r2SCAN meta-GGA predicts that the (Mg_Si–N_O) defect complex in low quartz (silicon dioxide) (most stable geometry for each charge state) (remark: depends on the cell's size; not checked against measurements) has a pressure coefficient of the transition level's height above the valence band (+2/+1) of -103 meV/GPa and a pressure coefficient of the transition level's depth below the conduction band (+2/+1) of 196 meV/GPa.

HSE06 hybrid DFT predicts that Ni on Al's site in rhombohedral LaAlO3 (R-3c) (in its lowest form at each charge) (remark: rough, as the host's stress is far from linear; not checked against measurements) has a pressure coefficient of the transition level's height above the valence band (0/-1) of 33 meV/GPa and a pressure coefficient of the transition level's depth below the conduction band (0/-1) of -42 meV/GPa.